Crystal, Symmetry, Case, Functional, Remark, Result
orthorhombic bismuth cobaltate (BiCoO3), Pnma, "(100) surface, 10.9 Å film", LDA, -, "near-Fermi-level density of states (DOS, window half-width ≈ 0.2 eV) 0.499 states/eV per atom"
Ti5Ga3, I4/mcm, "(101) surface, 11.1 Å film", PBEsol, -, "near-Fermi-level density of states (DOS, window half-width ≈ 0.2 eV) 1.177 states/eV per atom; near-EF spin polarization -7.80 %; largest atomic spin magnetic moment 0.596 μ_B"
monoclinic F2O2Rb, C2/m, -, v2-sregTM, -, "near-Fermi-level density of states (DOS, window half-width ≈ 0.2 eV) 0.862 states/eV per atom"
tetragonal GeIr2LaSi(100) slab, I4mm, 4.1 Å film, HSE06, -, "near-Fermi-level density of states (DOS, window half-width ≈ 0.2 eV) 0.431 states/eV per atom"
tetragonal Ag4Ba3La(110) slab, P4/mmm, 13.9 Å film, HISS, -, "near-Fermi-level density of states (DOS, window half-width ≈ 0.2 eV) 0.823 states/eV per atom"
hexagonal Co3SiU2(10-10) slab, P63/mmc, 13.1 Å film, PBEsol, -, "near-Fermi-level density of states (DOS, window half-width ≈ 0.2 eV) 1.660 states/eV per atom; near-EF spin polarization 10.19 %; largest atomic spin magnetic moment 1.270 μ_B"
hexagonal Al2Sc(11-20) slab, P6/mmm, 11.1 Å film, HSE06, doubtful, "near-Fermi-level density of states (DOS, window half-width ≈ 0.2 eV) 0.421 states/eV per atom"
hexagonal Cr3N, P6322, -, mBEEF, -, "near-Fermi-level density of states (DOS, window half-width ≈ 0.2 eV) 0.918 states/eV per atom"